Formula	Space group	Functional	Reflection dip wavelength λ_dip [nm]	Reflectivity at the dip [%]
Sc2AsTe	P63/mmc	r²SCAN	480	32
LaNiIr	Imma	r²SCAN	470	49
RhZn4	I4/m	r²SCAN	410	48
Y3Ga4Al4	Immm	r²SCAN	740	56